amorphous Al₂O₃ with 7.2 OH groups/nm², F atom (in a molecule with no bond to the surface; bonded to C; one of 8 alike) of intact adsorbed octafluorocyclobutane, surface concentration Γ = 0.90 nm⁻² by r2SCAN ΔSCF on r2SCAN+rVV10 geometries (remark: not checked against measurements; one small patch, and a learned potential made the glass; the surface is metastable, as it has a lower form; a bond of the surface opens) -> core-level F 1s binding-energy shift (relative to F bonded to C in gaseous C4F8) -1.33 eV, initial-state part of the F 1s shift (relative to F bonded to C in gaseous C4F8) -0.17 eV, final-state (screening) part of the F 1s shift (relative to F bonded to C in gaseous C4F8) -1.16 eV
hydroxylated monoclinic HfO2(001), with 7.6 bridging OH per nm², F atom (bonded to C, and to Hf of the surface) of intact adsorbed hexafluoroacetylacetone (enol), coverage 0.95 per nm² by r2SCAN ΔSCF on r2SCAN+rVV10 geometries (remark: not checked against measurements; at best metastable, as a reacted form is lower) -> core-level F 1s binding-energy shift (relative to F bonded to C in gaseous Hhfac, 1.32 Å from its heavy neighbour) -0.82 eV, initial-state part of the F 1s shift (relative to F bonded to C in gaseous Hhfac, 1.32 Å from its heavy neighbour) 0.62 eV, final-state (screening) part of the F 1s shift (relative to F bonded to C in gaseous Hhfac, 1.32 Å from its heavy neighbour) -1.44 eV
hydroxylated MgO(111) surface with 13.1 bridging OH groups per nm², F atom (bonded to 3 Mg of the surface; accepting an H bond from O) of reacted CF2 (split into CHFO (with OH from the slab, with no bond to the surface) and F (on Mg)), surface concentration Γ = 1.09 nm⁻² by PBEsol ΔSCF on r2SCAN+rVV10 geometries (remark: not checked against measurements; other products may be lower) -> core-level F 1s binding-energy shift (relative to F bonded to C in gaseous CF2) -6.83 eV
clean β-Si₃N₄(0001) slab, F atom (bonded to C, and to Si of the surface) of intact adsorbed CF4, surface concentration Γ = 0.67 nm⁻² by HSE06 ΔSCF on r2SCAN+rVV10 geometries (remark: not checked against measurements; the surface is metastable, as it has a lower form; at best metastable, as a reacted form is lower) -> core-level F 1s binding-energy shift (relative to F bonded to C in gaseous CF4) -0.34 eV
wurtzite GaN, complex formed by a magnesium substitutional on gallium and the fluorine interstitial, charge 0, atom: F with 1 N at 1.51 Å and 1 Mg at 1.86 Å, part of the defect by r2SCAN ΔSCF (remark: such values missed their lab check, which had only other elements) -> core-level F 1s binding-energy shift (relative to F on N's site at charge +2) -0.68 eV, initial-state part of the F 1s shift (relative to F on N's site at charge +2) -0.60 eV, final-state (screening) part of the F 1s shift (relative to F on N's site at charge +2) -0.08 eV